| Compound | Space group | Case | Functional | Remark | Result |
|---|---|---|---|---|---|
| diamond-cubic Ge | Fd-3m | In on Ge's site next to interstitial F, at the measured lattice, charge 0, C1 but nearly Cs symmetry, local vibrational mode: the 2nd highest of 2 | RPBE | the cell may be too small | vibrational wavenumber in the harmonic approximation using a cell with 64 sites and a single k point 305 cm-1 |
| 3C-SiC | - | B–O defect pair (B<sub>Si</sub>–O<sub>C</sub>), 3C polytype, charge +1, C3v symmetry, local vibrational mode: the only one, mostly of atoms other than the defect's B and O, 2-fold degenerate, in a phonon gap | RPBE at r2SCAN's lattice | its lab check passed, but had no case like this | harmonic frequency 697 cm-1 |